First-principles data

ScO (Pmmn)
functional: r²SCAN
Drude plasma energy ħΩ_p: 2.29 eV
rms electron group velocity at EF: 3.72 ×10⁵ m/s
product of resistivity and mean free path: 35.1 ×10⁻¹⁶ Ω m²
min. plasma freq.: 1.53 eV
maximum plasma energy ħω_p: 2.81 eV
best-axis ρλ: 23.2 ×10⁻¹⁶ Ω m²

TiPd6Hg (P4/mmm)
functional: r²SCAN
Drude plasma energy ħΩ_p: 4.22 eV
rms electron group velocity at EF: 3.85 ×10⁵ m/s
product of resistivity and mean free path: 12.6 ×10⁻¹⁶ Ω m²
min. plasma freq.: 2.97 eV
maximum plasma energy ħω_p: 4.72 eV
best-axis ρλ: 10.6 ×10⁻¹⁶ Ω m²